Q: What does transition-state theory on rev-vdW-DF2//r2SCAN+rVV10 give for RuO4 adsorbed on a full inhibitor layer of (dimethylamino)trimethylsilane (bound by SiMe3(NMe2) + H* → SiC3H9* + C2H7N; 0.7 per nm²) on methylated amorphous SiO2 (a model of SiOCH), with 2.8 Si-CH3 and 1.4 OH per nm² (1.45 nm² cell, gas at 10 Pa) (remark: not checked against measurements; one patch of a glass that a learned potential made; the slab may have a lower form; with estimated vibrations)?
A: The log10 θeq of the intact molecule at 250 °C, neglecting reactions is -7.7.

Task: estimate the transition-state theory on ωB97M-V//r2SCAN+rVV10 result for H2 adsorbed on amorphous Si₃N₄ slab with coverages of 4.3 NH₂ nm⁻² and 4.3 NH nm⁻², holding the Mo(cht)(CO)₂ fragment left when Mo(cht)(CO)₃ loses CO (1.16 nm² surface unit cell, gas-phase pressure of 10 Pa) (remark: not checked against measurements; one patch of a glass that a learned potential made; the slab has a lower form).
Answer: log10 θeq of the intact molecule at 250 °C, neglecting reactions -7.9

Task: estimate the transition-state theory on rev-vdW-DF2//r2SCAN+rVV10 result for tetrakis(dimethylamido)hafnium adsorbed on a full inhibitor layer of 1-hexyne (bound by BuCCH → C6H9* + ½ H2; 6.1 per nm²), less one molecule per cell, on clean Cu(111) (1.48 nm² surface unit cell, gas-phase pressure of 10 Pa) (remark: not checked against measurements; the reference layer relaxed to a lower form; with estimated vibrations).
Answer: log10 θeq of the intact molecule at 250 °C, neglecting reactions -9.3

Q: What does transition-state theory on rev-vdW-DF2//r2SCAN+rVV10 give for pentakis(dimethylamido)tantalum adsorbed on a full inhibitor layer of (dimethylamino)trimethylsilane (bound by SiMe3(NMe2) → SiC5H14N* + ½ H2; 1.9 per nm²) on clean Ru(0001) (1.57 nm² surface unit cell, gas-phase pressure of 10 Pa) (remark: not checked against measurements; with estimated vibrations)?
A: The log10 θeq of the intact molecule at 250 °C, neglecting reactions is -11.5.

Q: What does transition-state theory on r2SCAN+rVV10 give for tricarbonyl(cycloheptatriene)molybdenum adsorbed on a full inhibitor layer of butanal (bound by butanal → C4H7O* + ½ H2; 5.6 per nm²) on bare TiN(100) (1.78 nm² cell, gas at 10 Pa) (remark: not checked against measurements; its electronic state is in doubt; with estimated vibrations)?
A: The log10 θeq of the intact molecule at 250 °C, neglecting reactions is -9.0.

Task: estimate the transition-state theory on r2SCAN+rVV10 result for tetrakis(dimethylamido)hafnium adsorbed on a full inhibitor layer of 3-hexyne (bound by hexyne + H* → C6H11*; 2.5 per nm²), less one molecule per cell, on a-HfO₂ (6.7 OH/nm²) (1.19 nm² surface unit cell, gas-phase pressure of 10 Pa) (remark: not checked against measurements; one patch of a glass that a learned potential made; with estimated vibrations).
Answer: log10 θeq of the intact molecule at 250 °C, neglecting reactions -6.2

Q: What does transition-state theory on r2SCAN+rVV10 give for MoCl5 adsorbed on a full inhibitor layer of aniline (bound by aniline → C6H6N* + ½ H2; 2.0 per nm²), less one molecule per cell, on clean W(110) (1.48 nm² surface unit cell, gas-phase pressure of 10 Pa) (remark: not checked against measurements; with estimated vibrations)?
A: The log10 θeq of the intact molecule at 400 °C, neglecting reactions is 0.0.

Task: estimate the transition-state theory on HSE06-D3(BJ)//r2SCAN+rVV10 result for bis(ethylbenzene)molybdenum adsorbed on AlN(0001) fully covered by NH₂ and NH₃ in a 3:1 ratio, one per top Al site (1.00 nm² surface unit cell, gas-phase pressure of 10 Pa) (remark: not checked against measurements; a structure isn't fully relaxed; the polar slab has an unscreened field).
Answer: log10 θeq of the intact molecule at 250 °C, neglecting reactions -5.4

Q: What does transition-state theory on rev-vdW-DF2//r2SCAN+rVV10 give for MoO2Cl2 adsorbed on a full inhibitor layer of acetic acid (bound by AcOH + OH* → C2H3O2* + H2O; 3.9 per nm²), less one molecule per cell, on a-Ta₂O₅ (4.7 OH/nm²) (1.27 nm² surface unit cell, gas-phase pressure of 10 Pa) (remark: not checked against measurements; one patch of a glass that a learned potential made; the slab has a lower form; with estimated vibrations)?
A: The log10 θeq of the intact molecule at 400 °C, neglecting reactions is -3.9.

Q: What does transition-state theory on r2SCAN+rVV10 give for HfCl4 adsorbed on a full inhibitor layer of butylphosphonic acid (bound by BuPO3H2 + OH* → PC4H10O3* + H2O; 3.4 per nm²) on a-TiO₂ (4.1 OH/nm²) (1.46 nm² surface unit cell, gas-phase pressure of 10 Pa) (remark: not checked against measurements; one patch of a glass that a learned potential made; with estimated vibrations)?
A: The log10 θeq of the intact molecule at 250 °C, neglecting reactions is 0.0.

Task: estimate the transition-state theory on r2SCAN+rVV10 result for tetrakis(dimethylamido)hafnium adsorbed on a full inhibitor layer of acetic acid (bound by AcOH + OH* → C2H3O2* + H2O; 5.6 per nm²) on Cu₂O(100) with 5.6 bridging OH per 100 Å² (model for the native oxide on copper) (1.43 nm² surface unit cell, gas-phase pressure of 10 Pa) (remark: not checked against measurements; with estimated vibrations).
Answer: log10 θeq of the intact molecule at 250 °C, neglecting reactions -14.4

Task: estimate the transition-state theory on r2SCAN+rVV10 result for MoO2Cl2 adsorbed on a full inhibitor layer of dichlorodimethylsilane (bound by SiMe2Cl2 + H* → SiC2H6Cl* + HCl; 3.6 per nm²) on a-Al₂O₃ (7.2 OH/nm²) (1.11 nm² surface unit cell, gas-phase pressure of 10 Pa) (remark: not checked against measurements; one patch of a glass that a learned potential made; the slab has a lower form; with estimated vibrations).
Answer: log10 θeq of the intact molecule at 400 °C, neglecting reactions -10.1

Q: What does transition-state theory on optB88-vdW//r2SCAN+rVV10 give for dicarbonyl(methylcyclopentadienyl)(nitrosyl)molybdenum adsorbed on a full inhibitor layer of butanethiol (bound by BuSH → C4H9S* + ½ H2; 5.9 per nm²), less one molecule per cell, on clean Mo(110) (1.54 nm² surface unit cell, gas-phase pressure of 10 Pa) (remark: not checked against measurements; it binds more strongly between the inhibitors; with estimated vibrations)?
A: The log10 θeq of the intact molecule at 250 °C, neglecting reactions is -9.2.

Q: What does transition-state theory on ωB97M-V//r2SCAN+rVV10 give for 3-hexyne adsorbed on native oxide of tungsten, modeled as amorphous WO₃ with 4.1 OH per nm² (1.46 nm² surface unit cell, gas-phase pressure of 10 Pa) (remark: not checked against measurements; one patch of a glass that a learned potential made)?
A: The log10 θeq of the intact molecule at 250 °C, neglecting reactions is -5.0.